Calculated properties

CCrGeTi in #186
functional: r²SCAN
density: 6.06 g/cm³
energy above competing phases: 29 meV/atom
cohesive energy: 5.38 eV/atom
states at Fermi level: 0.34 per eV per atom

BrCl5Pt3 in #8
functional: r²SCAN+rVV10
density: 6.64 g/cm³
cohesive energy: 3.42 eV/atom

Cs4O12RaU3 in #42
functional: r²SCAN+rVV10
density: 6.70 g/cm³
energy above competing phases: 63 meV/atom
cohesive energy: 5.84 eV/atom

Li2CuFeO4 in I-4m2
functional: r²SCAN
density: 4.75 g/cm³
energy above competing phases: 37 meV/atom
cohesive energy: 4.46 eV/atom

hexagonal CrH in P63/mmc
functional: PBE
density: 6.55 g/cm³
energy above competing phases: -15 meV/atom
cohesive energy: 3.21 eV/atom
states at Fermi level: 0.53 per eV per atom

CrF6Nb in #2
functional: r²SCAN+U
density: 3.72 g/cm³
energy above competing phases: 30 meV/atom

Co4MnSe4 in #160
functional: r²SCAN
density: 5.58 g/cm³
energy above competing phases: 160 meV/atom
cohesive energy: 3.83 eV/atom
states at Fermi level: 0.31 per eV per atom

AcO4Pa in #15
functional: r²SCAN
density: 9.42 g/cm³
cohesive energy: 7.44 eV/atom